Calculated properties

Q: What does transition-state theory on r²SCAN+rVV10 give for the reaction [C7H18NO2Si]* + Ru(tmm)(CO)3 → [C7H18NO2Si]Ru(tmm)(CO)2* + CO (Ru(tmm)(CO)3 = tricarbonyl(trimethylenemethane)ruthenium) at a full inhibitor layer of (3-aminopropyl)triethoxysilane (bound by APTES + H* → SiC7H18NO2* + C2H6O; 1.4 per nm²) on amorphous SiO2 with 4.1 OH per nm² (1.45 nm² cell, gas at 10 Pa) (remark: not checked against measurements; an unconfirmed saddle; one patch of a glass that a learned potential made; other bonds change too; the slab has a lower form; with estimated vibrations)?
A: The E_a(from adsorbed state, 250 °C) in the Arrhenius rate law is 1.63 eV, the log10 of the frequency factor for reaction of the adsorbed molecule in s⁻¹ at 250 °C is 11.9, the log10 of the first-order rate constant for reaction of the adsorbed species, in s⁻¹, at 250 °C is -3.8, the decadic logarithm of the reverse reaction rate constant, k in s⁻¹, at 250 °C is 5.4 and the lg of the reactive collision probability at the surface at 250 °C is -16.3.

Q: What does transition-state theory on HSE06-D3(BJ)//r²SCAN+rVV10 give for the reaction N-H* + MoO2Cl2 → N-MoO2Cl* + HCl at a full inhibitor layer of methanesulfonic acid (bound by MeSO3H + NH2* → CH3SO3* + NH3; 3.4 per nm²), less one molecule per cell, on amorphous Si3N4 with 4.3 NH2 and 4.3 NH per nm² (1.16 nm² cell, gas at 10 Pa) (remark: not checked against measurements; its edge-sharing tetrahedra may be unusually reactive; one patch of a glass that a learned potential made; the slab has a lower form; with estimated vibrations)?
A: The E_a(from adsorbed state, 400 °C) in the Arrhenius rate law is 1.58 eV, the log10 of the first-order rate constant for reaction of the adsorbed species, in s⁻¹, at 400 °C is 1.4, the decadic logarithm of the reverse reaction rate constant, k in s⁻¹, at 400 °C is 7.4, the log10 of the desorption rate constant of the gaseous product in s⁻¹ at 400 °C is 13.1 and the lg of the reactive collision probability at the surface at 400 °C is -7.5.

Q: What does transition-state theory on rev-vdW-DF2//r²SCAN+rVV10 give for the reaction HfCp(NMe2)3 → C11H22HfN3* + H* (by C-H scission; HfCp(NMe2)3 = (cyclopentadienyl)tris(dimethylamido)hafnium) at a full inhibitor layer of 1-hexyne (bound by BuCCH → C6H9* + ½ H2; 5.4 per nm²) on bare W(110) (1.48 nm² cell, gas at 10 Pa) (remark: not checked against measurements; from a constrained structure, not a true saddle; with estimated vibrations)?
A: The E_a(from adsorbed state, 250 °C) in the Arrhenius rate law is 5.31 eV, the log10 of the first-order rate constant for reaction of the adsorbed species, in s⁻¹, at 250 °C is -42.9 and the lg of the reactive collision probability at the surface at 250 °C is -58.0.

Task: estimate the transition-state theory on optB88-vdW//r²SCAN+rVV10 result for the reaction Ru(EtCp)2 → C14H17Ru* + H* (by C-H scission; Ru(EtCp)2 = bis(ethylcyclopentadienyl)ruthenium) at a full inhibitor layer of HCOOH (bound by HCOOH → CHO2* + ½ H2; 7.6 per nm²) on bare Ru(0001) (1.57 nm² cell, gas at 10 Pa) (remark: not checked against measurements; from a constrained structure, not a true saddle; with estimated vibrations).
Answer: E_a(from adsorbed state, 250 °C) in the Arrhenius rate law 3.29 eV, log10 of the first-order rate constant for reaction of the adsorbed species, in s⁻¹, at 250 °C -18.8 and lg of the reactive collision probability at the surface at 250 °C -28.1

Q: What does transition-state theory on optB88-vdW//r²SCAN+rVV10 give for the reaction SiMe3(NMe2) → SiMe3* + NMe2* (SiMe3(NMe2) = (dimethylamino)trimethylsilane) on clean a-HfO2 surface (1.19 nm² supercell, gas pressure 10 Pa) (remark: r2SCAN+rVV10 missed its lab check on sticking probabilities; a lower path may exist; one patch of a glass that a learned potential made)?
A: The E_a(from adsorbed state, 250 °C) in the Arrhenius rate law is 0.86 eV, the log10 of the first-order rate constant for reaction of the adsorbed species, in s⁻¹, at 250 °C is 2.9, the decadic logarithm of the reverse reaction rate constant, k in s⁻¹, at 250 °C is -5.3 and the lg of the reactive collision probability at the surface at 250 °C is -0.6.